[HSE06] SrZnInGe₂ in Imm2, orthorhombic: computed band gap = 0.00 eV